r2SCAN+rVV10 gives the 180° domain wall on the (11-20) plane in wurtzite Al0.750Mg0.125Ti0.125N (armchair inversion domain wall, one random 240-site supercell) a mean bond length of Al (inside a domain) of 1.898 Å, a mean bond length of Mg (inside a domain) of 2.045 Å, a mean bond length of Ti (inside a domain) of 1.921 Å, a mean bond length of Al (at the wall) of 1.894 Å, a mean bond length of Mg (at the wall) of 2.035 Å and a mean bond length of Ti (at the wall) of 1.917 Å.

LAK ΔSCF on r2SCAN geometries gives a Zn atom (neighbours O at 1.90, 1.98 and 1.98 Å; H at 1.76 Å; nearest metal Zn at 2.99 Å; 1.76 Å from the defect) at an O vacancy holding one H (charge -1; as H on metal; the missing O was bonded to 2 In and 2 Zn; nearest metals Zn at 1.9 Å, In at 1.9 Å, Zn at 2.3 Å, In at 2.6 Å and Zn at 3.7 Å) in a-InGaZnO (In:Ga:Zn = 2:1:3) (remark: not checked against measurements; a learned potential made the glass; it may ionize in a larger cell; metals trap two of the electrons, and in HSE06 such forms are almost never as stable as charge +1; without the cell's charged background, about 0.2 eV higher per unit of positive charge) a core-level Zn 2p binding-energy shift (relative to its element's mean in the defect-free film) of 0.46 eV.